DFT results

| formula | symmetry | functional | calculated smallest direct gap [eV] |
|---|---|---|---|
| InGa₄PAs₄ | R3m, #160 | HSE06 hybrid DFT | 0.907 |